Calculated properties

rhombohedral Y8SiSe4S3 [#166]; DFT (r2SCAN); occupied S 3p band centre relative to E_F -5.57 eV
AgSn4Te5 [I4/mmm]; r2SCAN+rVV10; occupied Te 5s band centre relative to E_F -11.34 eV; 5p-projected electron count per Te site in the occupied bands 4.3; occupied Te 5p band centre relative to E_F -2.85 eV
La8AsP3Te4 [R-3m]; r2SCAN+rVV10; occupied Te 5p band centre relative to E_F -3.51 eV
tetragonal La4BiSe3 [#139]; r2SCAN+rVV10; occupied Bi 6p band centre relative to E_F -2.64 eV; 4p-projected electron count per Se site in the occupied bands 4.5; occupied Se 4p band centre relative to E_F -4.35 eV
B2 LaAs; r2SCAN+rVV10; occupied As 4p band centre relative to E_F -1.98 eV
triclinic C14H16AuS6 [#2]; r2SCAN+rVV10; occupied S 3p band centre relative to E_F -4.10 eV
BaLa5S8 [I-4]; DFT (r2SCAN); occupied S 3p band centre relative to E_F -4.41 eV
InRh3Te5 [P2/m]; DFT (r2SCAN); occupied Te 5s band centre relative to E_F -12.26 eV; 5p-projected electron count per Te site in the occupied bands 4.0; occupied Te 5p band centre relative to E_F -4.11 eV
TlCuTeSe3 [Cmcm]; r2SCAN+rVV10; occupied Te 5s band centre relative to E_F -11.74 eV; 5p-projected electron count per Te site in the occupied bands 3.3; 4p-projected electron count per Se site in the occupied bands 4.5; occupied Se 4p band centre relative to E_F -2.99 eV
Ba2In2Bi3 [C2/m]; r2SCAN+rVV10; occupied Bi 6s band centre relative to E_F -10.83 eV; 6p-projected electron count per Bi site in the occupied bands 4.0; occupied Bi 6p band centre relative to E_F -2.25 eV
Ba2GeAsP [P21/m]; r2SCAN+rVV10; occupied As 4s band centre relative to E_F -10.17 eV; 4p-projected electron count per As site in the occupied bands 4.4; occupied As 4p band centre relative to E_F -2.03 eV; 3p-projected electron count per P site in the occupied bands 4.2; occupied P 3p band centre relative to E_F -2.67 eV
triclinic C12H16AuS8 [#1]; r2SCAN+rVV10; occupied S 3p band centre relative to E_F -3.97 eV